Compound & System & Method & Remark & ¹¹¹Cd isotropic hyperfine coupling constant [MHz] & Axial hyperfine parameter b of ¹¹¹Cd (defined by A∥ = a + 2b) [MHz] \\
\hline
gallium nitride & Cd-Li pair (Cd$_{Ga}$–Li$_{i}$), charge +1, spin 1/2, about Cs symmetry, nucleus: Cd with 4 N at 2.10 to 2.21 Å and 1 Li at 2.40 Å, part of the defect, 2.19 Å from the atom with the most spin & DD-PBE0 on HSE06 geometries & the isotropic part lacks core polarization & 343 & -42.0 \\